Calculated properties

With r2SCAN+U, we obtain for SrCmVO4 (Aem2) a conduction-band density-of-states effective mass of 3.2 m_e, an electron effective density of states (Nc) at 300 K of 1.4e+20 per cm³, a gap to the next-higher conduction band in the same spin channel of 0.05 eV, a ΔE from CBM to opposite-spin CBM of 0.56 eV, a hole effective mass mp* of 3.9 m_e and a m*_DOS,h of 6.1 m_e.

With DFT-r2SCAN, we obtain for Bi2Ni4Zr2HfSb2 (I-42m) a conduction-band density-of-states effective mass of 0.45 m_e, an electron effective density of states (Nc) at 300 K of 7.7e+18 per cm³, an energy separation to the next conduction band of 0.08 eV, a hole effective mass mp* of 0.63 m_e, a m*_DOS,h of 1.8 m_e and an effective density of states for holes at T = 300 K of 6.1e+19 per cm³.